Calculated properties

Na2PdC2 (space group P-3m1), biaxial ε∥ = -1.2%, (0001) plane by GLLB-SC (remark: doubtful) → hole effective mass mh* harmonically averaged over directions 0.823 m0
MgTiO3 (magnesium metatitanate) (space group C2/m), biaxial ε∥ = +3%, (001) plane by PBE → hole effective mass mh* harmonically averaged over directions 3.126 m0, strain energy 10.73 meV atom⁻¹, avg. in-plane stress (+ = tension) 5.665 GPa
LaNbO4 (lanthanum niobate) (space group P-4m2) by revPBE → hole effective mass mh* harmonically averaged over directions 6.702 m0
SnSi2GeO8 (space group P1) by vdW-DF-C09 (remark: doubtful) → hole effective mass mh* harmonically averaged over directions 3.123 m0
HfZrO4 (space group P21/m) by PBEsol (remark: doubtful) → hole effective mass mh* harmonically averaged over directions 1.808 m0
InGaZnO4 (IGZO) (space group R3m), biaxial ε∥ = +1.6%, (0001) plane by RPBE (remark: doubtful) → hole effective mass mh* harmonically averaged over directions 1.874 m0
Al2PAs (space group R3m) by PBEsol → hole effective mass mh* harmonically averaged over directions 0.279 m0, shear modulus (VRH average) 42.49 GPa, Young's modulus (Voigt–Reuss–Hill average) 108.2 GPa, single-crystal elastic constant C11 144.3 GPa, single-crystal elastic constant C12 51.22 GPa
InGa2P3 (space group R3) by TASK → hole effective mass mh* harmonically averaged over directions 0.289 m0
Li5AgTe3 (space group P-62m) by PBE (remark: doubtful: the gap is so narrow that the bands may be inverted) → hole effective mass mh* harmonically averaged over directions 0.554 m0
CsKY2Cd2N4 (space group I-42m), biaxial ε∥ = -0.8%, (001) plane by PBEsol (remark: doubtful: the gap is so narrow that the bands may be inverted) → hole effective mass mh* harmonically averaged over directions 1.577 m0
CaVAsO6 (space group Cm), biaxial ε∥ = +0.5%, (001) plane by PBEsol (remark: doubtful) → hole effective mass mh* harmonically averaged over directions 6.409 m0
PbMgSSe (space group R3m) by LDA → hole effective mass mh* harmonically averaged over directions 0.999 m0
Mg4NPCl2 (space group I-4m2) by PBEsol (remark: doubtful) → hole effective mass mh* harmonically averaged over directions 0.832 m0
TlGaSeTe (space group P4/mbm) by GLLB-SC → hole effective mass mh* harmonically averaged over directions 0.613 m0
MoSe2, sheet by r2SCAN → hole effective mass mh* harmonically averaged over directions 0.624 m0
SnCSi2O8 (space group C2), biaxial ε∥ = -1.5%, (001) plane by PBE (remark: doubtful) → hole effective mass mh* harmonically averaged over directions 3.567 m0
ZnSiN2 (zinc silicon nitride) (space group P3m1) by PBEsol → hole effective mass mh* harmonically averaged over directions 0.615 m0, shear modulus (VRH average) 94.47 GPa, Young's modulus (Voigt–Reuss–Hill average) 242.0 GPa, single-crystal elastic constant C11 319.6 GPa, single-crystal elastic constant C12 125.5 GPa
Cd5Zn3Se8 (space group Cm) by PBE → hole effective mass mh* harmonically averaged over directions 0.185 m0
monoclinic hafnia, biaxial ε∥ = +1.2%, (001) plane by PBEsol (remark: doubtful) → hole effective mass mh* harmonically averaged over directions 2.479 m0
Ba2SrTi3O9 (space group Cmmm), +1.2% axial strain in the [100] direction by PBEsol (remark: doubtful) → hole effective mass mh* harmonically averaged over directions 1.157 m0
GaAl2N3 (space group C222), biaxial ε∥ = +1%, (100) plane by r2SCAN → hole effective mass mh* harmonically averaged over directions 0.634 m0, strain energy 1.950 meV atom⁻¹, avg. in-plane stress (+ = tension) 2.882 GPa
Sc2O2Se (space group I4/mmm) by PBE → hole effective mass mh* harmonically averaged over directions 0.501 m0
HgBr2 (mercury(II) bromide), nanosheet by LDA (remark: doubtful) → hole effective mass mh* harmonically averaged over directions 1.081 m0
CaCu2O4 (space group I4_1/a), biaxial ε∥ = -1.5%, (001) plane by BLYP+D3 (remark: doubtful) → hole effective mass mh* harmonically averaged over directions 4.211 m0